Calculated properties

At the HISS + one-dimensional multiphonon theory with HSE06 coupling level, Sn on Hf's site next to a vacancy of O in monoclinic HfO2 (P21/c) (on the O site with 3 Hf neighbours at a mean 2.08 Å, net spin 1 μB at charge +1 and 0 μB at charge 0) (remark: one charge is never the lowest (negative U); other routes probably dominate; such values missed their lab check badly, and real capture can be far faster) shows a direct MPE electron capture cross section at 300 K (initial charge +1) of 8e-20 cm².

At the r2SCAN + one-dimensional multiphonon theory with HSE06 coupling level, a Vac_O-Hf_In pair in IGZO (P2/m) (with its cations ordered, on the In site with 6 O neighbours at a mean 2.19 Å and the O site with 1 Ga + 3 In neighbours at a mean 2.15 Å, net spin 1 μB at charge +2 and 0 μB at charge +1, in a metastable form at charge +1) (remark: one charge is never the lowest (negative U); the pair isn't bound at some charges; other routes probably dominate; such values missed their lab check badly, and real capture can be far faster) shows a σp (direct multiphonon, 300 K, q = +1) of 8.8e-23 cm².